At the MACE-MPA-0+D3(BJ) (machine-learned potential) level, the point defect V_Al× in monoclinic Cu2InAlS2Se2 (No. 5) (32-atom cell, from the pure elements) shows a formation energy E_f of 3.10 eV.